Computed values

| formula | space group | case | functional | remark | result | experiment |
|---|---|---|---|---|---|---|
| Mg3Zn3SeO5 | R32 | - | GGA-PBEsol | - | volume per atom 13.1 Å^3/atom | - |
| Pt7Ta | C2/m | neutral O interstitial defect, 32-atom simulation cell | TM | - | density of states N(E) averaged over approximately EF ± 0.4 eV 0.763 states/eV per atom | - |
| Sn9SrY2 | P4/mmm | substitutional Hf on the Y site, 1 out of 4 | HSE06 hybrid DFT | doubtful: it includes the strain energy of another functional's geometry | substitution energy E_sub 2.06 eV | - |
| HfMgPdZr | P4mm | substitutional Ta on the Hf site, 1 out of 8 | HSE06 hybrid DFT | - | density of states N(E) averaged over approximately EF ± 0.4 eV 0.451 states/eV per atom | - |
| chalcopyrite copper aluminum disulfide | I-42d | substitutional P on the Cu site, 1 out of 8 | HSE06 hybrid DFT | - | theoretical widest band gap in the vicinity of the Fermi level 2.184 eV; theoretical E_LUMO − E_HOMO 2.184 eV | undoped CuAlS2 (chalcopyrite, I-42d): band gap 3.5 eV |
| AgNiRu2 | Cmmm | substitutional In on the Ag site, 1 out of 9 | HSE06 hybrid DFT | - | substitution energy E_sub -1.17 eV | - |
| Fe3Ge | Pm-3m | Ni substituting for Ge, 1 in 8 | SevenNet-0 (machine-learned potential) | - | substitution energy E_sub 0.88 eV | - |
| HgZn2Se2Te | P3m1 | neutral Te vacancy, 24-atom cell, from the pure elements | N12 | doubtful: it includes the strain energy of another functional's geometry | energy of formation 1.47 eV | - |